First-principles data

Fm-3m Cu(111) on P42/mnm ZnF2(110)
functional: r²SCAN+rVV10 with HSE06 band edges
remark: this method failed a lab check: a barrier's change between two metals on one substrate
n-type barrier height: 1.61 eV
p-type barrier height: 4.54 eV